| crystal | space group | case | theory | remark | surface energy [J/m²] |
|---|---|---|---|---|---|
| BaCO3 (barium carbonate) | C2/m | (100) face, 13.5 Å thick | MACE-MPA-0 (machine-learned potential) | - | 0.41 |
| tungsten molybdenum aluminum nitride (WMo2AlN4) | Cm | (010) face, 7.7 Å thick | PBE | - | 1.25 |
| zinc-blende cadmium selenide | F-43m | (110) face, 6.6 Å thick | LDA | doubtful: it includes the strain energy of another functional's geometry | 0.45 |
| intermetallic W3Mo2 | Fmmm | (010) face, 6.8 Å thick | PET-OMat-S (machine-learned potential) | - | 3.07 |
| TiS (titanium(II) sulfide) | P-6m2 | (11-20) face, 8.1 Å thick | PBEsol | - | 1.99 |
| tetragonal tungsten disilicide | - | (110) face, 4.6 Å thick | PET-OMat-S (machine-learned potential) | - | 2.08 |
| TaNbAsP | Imm2 | (010) face, 5.1 Å thick | PET-OMat-S (machine-learned potential) | - | 2.38 |
| Cd2SSe | R3m | (11-20) surface, 8.4 Å film | PBE+D4 | doubtful: it includes the strain energy of another functional's geometry | 0.47 |
| α-ZrPt | - | (001) face, 6.4 Å thick | CHGNet 0.3.0 (machine-learned potential) | - | 1.11 |
| ilmenite-type ZnSnO3 | R-3 | (10-11) surface, 8.9 Å film | PBE+D3 | - | 1.96 |
| intermetallic CoCu | C2/m | (100) face, 20.6 Å thick | MACE-MPA-0 (machine-learned potential) | - | 1.57 |
| Sc2TiSiO7 | Cm | (010) face, 4.3 Å thick | PW91 | doubtful: it includes the strain energy of another functional's geometry | 1.43 |